Computed values

Crystal & Case & Method & Remark & Result \\
\hline
acid dissociation [MoO$_{2}$(C$_{2}$H$_{4}$NO$_{2}$)(C$_{2}$H$_{5}$NO$_{2}$)(OH)] ⇌ [MoO$_{3}$(C$_{2}$H$_{4}$NO$_{2}$)(C$_{2}$H$_{5}$NO$_{2}$)]⁻ + H⁺ in water & ligand, in any protonation state: glycinate & ωB97M-V/C-PCM//B3LYP-D4 with no outer waters and a literature proton hydration energy & the same calculation in ωB97M-V/SMD missed its lab check & pKa (25 °C) 7.0 \\
H$_{2}$O uptake by the [OsO$_{4}$(OH)]⁻ anion in aqueous solution yielding the [OsO$_{4}$(OH)$_{2}$]²⁻ dianion and H⁺ & - & ωB97M-V/SMD//B3LYP-D4 with 12 explicit outer waters plus a DLPNO-CCSD(T) correction found without them & the same calculation in ωB97M-V/SMD missed its lab check; the method's mean absolute error on like measurements is 1.9 log units & pKa (25 °C) 15.5 \\
proton dissociation step [Mg(NH$_{2}$OH)(H$_{2}$O)$_{5}$]^2+ <=> [Mg(NH$_{2}$OH)(OH)(H$_{2}$O)$_{4}$]^+ + H^+ in water & ligand, in any protonation state: hydroxylamine & ωB97M-V/SMD//B3LYP-D4 with no outer waters and a literature proton hydration energy & this method missed its lab check; the method's mean absolute error on like measurements is 4.1 log units & pKa (25 °C) 6.6; standard reaction free energy ΔG° at 25 °C 37.6 kJ mol⁻¹ \\
aqueous deprotonation reaction [VO(H$_{3}$SiO$_{4}$)(OH)(H$_{2}$O)$_{3}$]⁺ → [VO(H$_{3}$SiO$_{4}$)(OH)$_{2}$] + H⁺ + 2 H$_{2}$O & ligand, in any protonation state: silicate & r²SCAN-D4/SMD//B3LYP-D4 with no outer waters and a literature proton hydration energy & the same calculation in ωB97M-V/SMD missed its lab check; the method's mean absolute error on like measurements is 4.0 log units & pKa (25 °C) -8.1 \\